Simulation summary

Task: estimate the DFT-r2SCAN result for La5Rh3In2 (I213).
Answer: optical absorption per unit volume of a small spherical particle in water between 400 and 700 nm 13 μm²/μm³ and optical absorption per unit volume of a small spherical particle in water between 700 and 1350 nm 6.9 μm²/μm³